DFT results

- GaP, O dopant on a P site, q = -1, point group Cs: r2SCAN meta-GGA mean distance from O to 2 Ga neighbours (for the defect's O, 64-site cell, one k-point) 1.921 Å, net spin moment 0 μB